First-principles data

When HfTc2Sb (hafnium technetium antimonide) (Fm-3m, No. 225) (temperature: 1200) is calculated with PET-MAD, the mean αL (300–1200 K) from uMLIP molecular dynamics is 10.0 10⁻⁶/K and the difference between the highest and lowest axial thermal expansion coefficients over 300–1200 K from molecular dynamics with a universal machine-learning potential is 0.0 10⁻⁶/K.
We ran DFT-HSE06 on CsCdI3 (C2/m) and found that its calculated min. direct gap is 4.07 eV and its mass density is 3.52 g/cm³.
When CoMnCrO4 (cobalt manganese chromium oxide) (Imma, No. 74) is calculated with r²SCAN+U, the mass density is 5.29 g/cm³ and the energy above the convex hull of competing phases is 75 meV atom⁻¹.
We ran DFT-r2SCAN on RaMgAcTaO6 (P42/mmc) and found that its mass density is 9.19 g/cm³, its energy above the convex hull of competing phases is 16 meV atom⁻¹ and its atomization energy per atom is 6.51 eV per atom.
We ran DFT-r2SCAN on antiperovskite Sr3SbN (Pm-3m) and found that its compression modulus is 50 GPa.
When Cs2CdO2 (I4/mmm) is calculated with DFT-r2SCAN, the calculated electronic band gap is 2.15 eV.
When intermetallic LiTaRhIn (F-43m, No. 216) is calculated with DFT-r2SCAN, the average volume per atom is 15.6 Å³ per atom.
We ran DFT-HSE06 on CsC2N3 (R3) and found that its calculated min. direct gap is 3.48 eV.